First-principles data

At the DFT-PBE level, the (1 0 0) facet of AlCo₂Ni [I4/mmm] (film thickness 7.1 Å) shows a work function of 4.50 eV.
At the DFT (LDA) level, a 2D slab of AlBCO [P3m1] (2 monolayers) (remark: doubtful) shows an electron affinity of 3.40 eV.
At the rev-vdW-DF2 level, BiGeSbSe₄ [R3m] shows a hole mass (harmonic mean over directions) of 0.290 m_e.
At the WC level, a sheet of Si3H [P-3m1] (2 layers) shows an ionization potential of 4.58 eV.